Within LDA, a neutral Sb-on-As antisite (next to 4 Al) in InAl3As3Sb (space group P3m1) (32-atom cell, from the pure elements) (remark: doubtful: it includes the strain energy of another functional's geometry) is found to have a defect formation energy of 0.5 eV.